First-principles data

ErScS3 (Pnma) by r2SCAN meta-GGA => formation energy -2.29 eV per atom